Relaxed structures from a DFT study of Al(CH2CHCH2)(N(CH3)2)2 adsorbed on Al-terminated Ni2Al3(10-11)

They can include metastable forms and reference structures, such as a clean host or a free molecule. Learned potentials proposed many of the starting structures, and made any amorphous part.

A slab (Al97C7H17N2Ni48), relaxed in rev-vdW-DF2 with the first 80 atoms held:
171
Lattice="14.4624 0 0 -5.5086 13.3723 0 0 0 30" pbc="T T F"
Al 3.022 0.398 6
Al 11.372 2.069 6
Al 5.26 3.741 6
Al -0.852 5.412 6
Al 7.498 7.084 6
Al 1.386 8.755 6
Al 9.737 10.427 6
Al 3.625 12.099 6
Al 5.679 1.039 6.107
Al 8.526 1.554 6.054
Al -0.432 2.711 6.107
Al 2.414 3.226 6.054
Al 7.918 4.382 6.107
Al 10.764 4.897 6.054
Al 1.806 6.054 6.107
Al 4.652 6.569 6.054
Al 10.156 7.725 6.107
Al -1.46 8.24 6.054
Al 4.044 9.397 6.107
Al 6.891 9.912 6.054
Al -2.068 11.068 6.107
Al 0.779 11.583 6.054
Al 6.283 12.74 6.107
Al -5.333 13.255 6.054
Ni 1.365 1.507 7.418
Ni 9.716 3.178 7.418
Ni 3.604 4.85 7.418
Ni -2.508 6.521 7.418
Ni 5.842 8.193 7.418
Ni -0.27 9.864 7.418
Ni 8.081 11.536 7.418
Ni 1.969 13.207 7.418
Ni 10.133 0.478 7.528
Ni 4.022 2.149 7.528
Ni 12.372 3.821 7.528
Ni 6.26 5.492 7.528
Ni 0.148 7.164 7.528
Ni 8.498 8.835 7.528
Ni 2.386 10.507 7.528
Ni -3.725 12.178 7.528
Al 5.819 0.945 8.839
Al -0.292 2.617 8.839
Al 8.058 4.288 8.839
Al 1.946 5.96 8.839
Al 10.296 7.631 8.839
Al 4.184 9.303 8.839
Al -1.928 10.974 8.839
Al 6.423 12.646 8.839
Al 2.973 0.43 8.892
Al 8.477 1.587 8.946
Al 11.324 2.102 8.892
Al 2.365 3.258 8.946
Al 5.212 3.773 8.892
Al 10.716 4.929 8.946
Al -0.9 5.445 8.892
Al 4.604 6.601 8.946
Al 7.45 7.116 8.892
Al -1.508 8.273 8.946
Al 1.338 8.788 8.892
Al 6.843 9.944 8.946
Al 9.689 10.459 8.892
Al 0.73 11.616 8.946
Al 3.577 12.131 8.892
Al -5.381 13.287 8.946
Ni 10.275 0.383 10.257
Ni 4.163 2.054 10.257
Ni 12.514 3.726 10.257
Ni 6.402 5.397 10.257
Ni 0.29 7.069 10.257
Ni 8.64 8.74 10.257
Ni 2.529 10.412 10.257
Ni -3.583 12.083 10.257
Ni 12.932 1.025 10.366
Ni 6.82 2.696 10.366
Ni 0.708 4.368 10.366
Ni 9.058 6.04 10.366
Ni 2.946 7.711 10.366
Ni -3.166 9.383 10.366
Ni 5.185 11.054 10.366
Ni -0.927 12.726 10.366
Al 10.852 4.839 11.64
Al 4.728 6.511 11.629
Al 6.98 9.856 11.642
Al -5.26 13.206 11.633
Al 2.91 0.45 11.745
Al 8.579 1.486 11.652
Al -0.311 2.626 11.696
Al 2.52 3.164 11.715
Al 8.044 4.282 11.701
Al 1.943 5.958 11.708
Al 10.277 7.658 11.716
Al -1.377 8.196 11.652
Al 4.142 9.336 11.729
Al -1.934 10.987 11.697
Al 0.885 11.521 11.705
Al 6.404 12.656 11.706
Al 5.756 0.997 11.792
Al 11.282 2.117 11.778
Al 5.18 3.808 11.827
Al -0.939 5.477 11.774
Al 7.421 7.132 11.783
Al 1.284 8.807 11.755
Al 9.659 10.49 11.789
Al 3.549 12.168 11.751
Ni 13.101 0.89 13.199
Ni 0.846 4.277 13.185
Ni 9.25 5.93 13.167
Ni 3.122 7.605 13.154
Ni -2.991 9.282 13.221
Ni 5.367 10.923 13.183
Ni -0.746 12.643 13.169
Ni 1.884 13.206 13.244
Ni 1.277 1.605 13.263
Ni 6.967 2.563 13.301
Ni 9.633 3.216 13.27
Ni -2.588 6.598 13.283
Ni 5.774 8.249 13.253
Ni -0.35 9.959 13.279
Ni 8.001 11.602 13.288
Ni 3.489 4.846 13.394
Al 3.16 0.599 14.385
Al 8.815 1.298 14.389
Al -0.556 2.768 14.418
Al 7.866 4.446 14.409
Al 11.028 4.716 14.414
Al 1.705 6.176 14.426
Al 4.907 6.397 14.36
Al -1.143 8.089 14.418
Al 1.461 8.857 14.435
Al 7.15 9.736 14.431
Al -2.188 11.228 14.409
Al 3.552 11.966 14.427
Al 6.147 12.786 14.441
Al -4.962 13.071 14.369
Al 11.376 2.048 14.498
Al -0.85 5.423 14.489
Al 7.51 7.052 14.502
Al 10.084 7.768 14.477
Al 4.046 9.383 14.524
Al 9.745 10.413 14.51
Al 5.248 3.694 14.63
Al 2.357 3.178 14.735
Al 0.846 11.491 14.743
Al 5.835 0.888 14.765
C 0.419 12.025 16.644
Al 4.064 2.263 16.712
N 5.338 3.746 16.713
C 5.867 0.186 16.758
H 7.055 2.485 16.814
N 2.234 3.004 16.78
H 4.064 5.447 16.849
H 1.696 0.931 16.861
H -0.579 11.593 16.854
H 0.327 2.064 17.049
H 2.21 5.13 17.027
H 6.847 0.534 17.128
H 7.361 4.207 17.17
C 1.393 1.895 17.298
C 6.642 3.374 17.302
C 4.943 5.019 17.345
H 5.769 5.748 17.255
H 0.696 4.311 17.436
H 1.109 11.579 17.383
C 1.796 4.226 17.491
C 4.742 0.709 17.703
H -1.558 13.316 17.778
H 1.488 1.824 18.396
H 6.547 3.171 18.384
H 4.716 4.886 18.42
H 2.09 4.203 18.556
H 5.108 0.873 18.733
